Calculated properties

| formula | space group | case | method | range of the Cu 2p3/2 binding energies over the sites in r2SCAN+U [eV] |
|---|---|---|---|---|
| Cu₇Mn₁₁O₂₄ | No. 1 | element: Cu | r²SCAN+U, with a core hole | 0.48 |